DFT results

HSE06 fit to orders run on Mn2Ti3SnO12 (manganese titanium tin oxide) (P-421m, No. 113), transition: either finished: HSE06 Weiss constant from a fit to ordered spin states = -3 K